Computed values

We ran GGA-PBEsol on a Co-on-Si antisite in fluorite-type CoSi2 (space group Fm-3m) (remark: not checked against measurements) and found that its hydrostatic strain-induced shift in formation energy at ΔV/V = -1.5% is -16 meV, its hydrostatic strain-induced shift in formation energy at ΔV/V = +1.5% is 15 meV, its change in defect formation energy at -2% biaxial strain in the (001) plane is -21 meV, its change in defect formation energy at +2% biaxial strain in the (001) plane is 12 meV, its ΔE_f at -1% strain under uniaxial stress along [100] is -3 meV and its ΔE_f at +1% strain under uniaxial stress along [100] is 2 meV.
We ran r²SCAN+rVV10 on the reaction MoOF4 → MoOF3* + F* at a full inhibitor layer of acetylacetone (enol) (bound by Hacac → C5H7O2* + ½ H2; 3.3 per nm²), less one molecule per cell, on bare Mo(110) slab (surface cell area 1.54 nm²) (remark: not checked against measurements) and found that its energy of the adsorbed products relative to the separated reactants is -3.31 eV.